First-principles data

We ran LDA on HfRuCoSi (space group #216) and found that its density of states within about 0.2 eV of the Fermi level is 0.664 states/eV per atom, its mean Fermi velocity is 2.728 10⁵ m/s, its spin polarisation near the Fermi level is 15.09 % and its largest spin moment on one atom is 0.575 μB. We ran LDA on VIrAl2 (space group #123) and found that its density of states within about 0.2 eV of the Fermi level is 0.784 states/eV per atom and its mean Fermi velocity is 3.535 10⁵ m/s. When NbZr3C2N2 (space group #65) (on the lattice of HfZr3C2N2) is calculated with GGA-PBEsol, the density of states within about 0.2 eV of the Fermi level is 0.327 states/eV per atom. We ran r²SCAN on TaMn4Ru (space group F-43m) (+2% biaxial strain in the (111) plane) and found that its density of states within about 0.2 eV of the Fermi level is 0.912 states/eV per atom, its energy relative to the unstrained cell is 15.07 meV/atom and its mean in-plane stress, positive in tension is 9.687 GPa. When SnPtS2Se2 (space group #187) is calculated with r2SCAN+rVV10, the density of states within about 0.2 eV of the Fermi level is 0.460 states/eV per atom. When TiNbMo4 (space group #216) is calculated with LDA, the density of states within about 0.2 eV of the Fermi level is 0.848 states/eV per atom. When Ti2NbPd (space group #225) is calculated with GGA-PBEsol, the density of states within about 0.2 eV of the Fermi level is 1.026 states/eV per atom, the mean Fermi velocity is 2.783 10⁵ m/s, the shear modulus (Hill average) is 60.64 GPa, the Young's modulus (Hill average) is 161.8 GPa, the elastic constant C11 is 272.1 GPa and the elastic constant C12 is 108.3 GPa. When TiMo2SiC4 (space group #156) is calculated with r²SCAN, the density of states within about 0.2 eV of the Fermi level is 0.226 states/eV per atom.